Crystal	Space group	Method	Result
lanthanum nickel carbide (LaNiC2)	Cmcm, orthorhombic	r2SCAN	net magnetic moment μ 0.00 μB per atom
U-Au-Al compound UAu3Al4	P4/mmm, tetragonal	PBEsol	f → unoccupied band transition energy within Hubbard-I 0.3 eV
Na5O8SV	Pc, monoclinic	r2SCAN	density 2.46 g cm⁻³; E_hull (compound itself excluded from the hull) 15 meV/atom; energy of cohesion 4.54 eV per atom
cobalt phosphoselenide (CoPSe)	Pca21, orthorhombic	HSE06	theoretical band-gap energy 1.72 eV